Computed values

When the reaction Ru(tmm)(CO)3 → Ru(tmm)(CO)2* + CO* (Ru(tmm)(CO)3 = tricarbonyl(trimethylenemethane)ruthenium) at a full inhibitor layer of butanethiol (bound by BuSH → C4H9* + S* + ½ H2; 2.7 per nm²) on clean (110) surface of tungsten (lateral cell area: 1.48 nm²) is calculated with r2SCAN+rVV10 (remark: the inhibitors move aside, over an unknown barrier), the Bader partial charge on the reacting W atom in the transition-state structure is 0.49 e, the Bader partial charge on the reacting Ru atom in the transition-state structure is 0.82 e and the Bader partial charge on the reacting C atom in the transition-state structure is 0.20 e.